Within DD-PBE0 on HSE06 geometries, a Co_In center in bixbyite indium oxide in Ia-3, No. 206 (charge +1, spin 1/2, on the In site with 6 O at a mean 2.18 Å, about S6 symmetry, nucleus: In with 6 O at 2.17 to 2.21 Å, 5.07 Å from the atom with the most spin, mean of 6 alike) is found to have a ¹¹⁵In nuclear quadrupole coupling constant of 157 MHz and a Voronoi spin population of the atom of 0.000 electrons.
Within r2SCAN on HSE06 geometries, F on O's site next to Li on Zn's site in InGaZnO4 in P2/m (Ga and Zn ordered in rows, charge +2, spin 1, on the O site with 3 In and 1 Zn at a mean 2.12 Å, about C1 symmetry, nucleus: In with 6 O at 2.14 to 2.23 Å, 4.56 Å from the atom with the most spin) is found to have a ¹¹⁵In nuclear quadrupole coupling constant of 151 MHz and a Voronoi spin population of the atom of -0.001 electrons.